Calculated properties

r2SCAN+rVV10 predicts that Pb4(CO3)Br6·H2O in P2_1/m, #11 has a magnetization M of 0.00 Bohr magnetons per atom. r2SCAN+rVV10 gives the (1-12) surface of Sb16Se21S3 in P-1 a specific surface energy of 0.28 J/m². GW (G0W0@HSE06) predicts that FeOCl-type zirconium nitride bromide (start: HSE06) has a computed energy band gap of 3.42 eV. r2SCAN meta-GGA gives Rb2SrBr4 in Cmce, #64 a crystal density of 3.24 g/cc, an energy relative to competing phases of 40 meV/atom and an energy of cohesion of 3.38 eV/atom. r2SCAN meta-GGA predicts that the (130) surface of CeRhZn2 in Cmcm has a specific surface energy of 1.26 J/m². r2SCAN meta-GGA gives K2La2Ti3O10 in I4/mmm, #139 a crystal density of 4.89 g/cc, an energy relative to competing phases of -5 meV/atom and an energy of cohesion of 6.38 eV/atom. r2SCAN meta-GGA gives NaNiPt2O6 in C2/m, #12 a volume of 13.2 A^3/atom. r2SCAN meta-GGA gives LaCuSb2 in P4/nmm, #129 an average energy of a set of vacancies of 1.01 eV. the study of doping limits (r2SCAN, against HSE06's band edges) gives K2ZnGeO4 in Pca2_1, #29 a VBM-referenced Fermi energy at the hole-doping limit of 1.01 eV and an n-type doping limit below the conduction band minimum of 0.33 eV. r2SCAN+U predicts that Ba16Co15SbO48 in P-1, #2 (remark: the magnetic order is undecided) has a largest atomic magnetic moment of 1.32 μ_B, a magnetic polarization J of 0.02 T and an energy gain of the FM state over the most stable alternative spin configuration of -4 meV per magnetic atom. r2SCAN meta-GGA predicts that Zr8N5 in P-4m2, #115 has a crystal density of 6.82 g/cc, an energy relative to competing phases of 31 meV/atom, an energy of cohesion of 6.86 eV/atom and a density of states at the Fermi level of 0.43 per eV per atom. r2SCAN+rVV10 gives BaAu2GeSe4 in I222, #23 a K_0 of 34 GPa. r2SCAN meta-GGA predicts that CdSc2O4 in Pnma has a magnetization M of 0.00 Bohr magnetons per atom. RPBE gives Fe2Co2In (01-15) in R-3m, #166 an adsorption energy of atomic oxygen at the GGA-RPBE level of -0.392 eV. r2SCAN meta-GGA predicts that Ca2Pd2Cd in Immm, #71 has a magnetization M of 0.00 Bohr magnetons per atom. DFT (PBEsol) predicts that YbAu3 in Pmmn has a crystal density of 16.81 g/cc, an energy relative to competing phases of -15 meV/atom and a density of states at the Fermi level of 0.86 per eV per atom. BEEF-vdW, on RPBE's structures predicts that Fe4Ni (001) in Fmmm, #69 has an O adsorption energy (BEEF-vdW) of -0.88 eV. r2SCAN+rVV10 predicts that the (110) surface of Ge3Te4 in P212121 has a specific surface energy of 0.32 J/m². r2SCAN meta-GGA predicts that lanthanum dioxide carbonate (La2O2(CO3)) in Ama2, #40 has a crystal density of 5.33 g/cc, an energy relative to competing phases of 23 meV/atom and an energy of cohesion of 6.74 eV/atom. G0W0@r2SCAN gives BaSrInNbO6 in F-43m, #216 a computed QP gap at the G0W0 level of 5.65 eV. r2SCAN meta-GGA predicts that a neutral N vacancy in LuWN2 in P6_3/mmc, #194 has a net magnetic moment of the vacancy supercell relative to the pristine supercell of 0.00 μ_B. r2SCAN+rVV10 gives Zr2Ir in I4/mcm a computed energy band gap of 0.00 eV. Measurements on Zr2Ir (I4/mcm) find a band gap of 0 eV (a metal, no gap). r2SCAN+rVV10 predicts that Tl6WO12 (0001) in R-3, #148 has an ionization potential (IP) of 7.06 eV. r2SCAN+rVV10 predicts that KAu2Bi4 (100) in P4_2/mnm, #136 has a specific surface energy of 0.44 J/m².